Simulation summary

β phase of the clean GaAs(001)-c(4×4) surface, reaction In(CH3)3(g) → In(CH3)2* + CH3* (dissociative adsorption) at the two atoms of one dimer (bare As and bare As), middle dimer of the dimer group, 1.28 nm² slab cell by r2SCAN+rVV10 -> new In-As bond length in the product 2.68 angstrom, new C-As bond length in the product 1.96 angstrom